Calculated properties

At the DFT (LDA) level, Be2SeS [P-4m2] (remark: doubtful: it includes the strain energy of another functional's geometry) shows an energy of mixing from BeSe and BeS in the F-43m structure of 11.81 meV/atom.

At the r2SCAN+D4 level, Be8Se5S3 [I-4m2] (remark: doubtful: it includes the strain energy of another functional's geometry) shows an energy of mixing from BeSe and BeS in the F-43m structure of 15.25 meV/atom.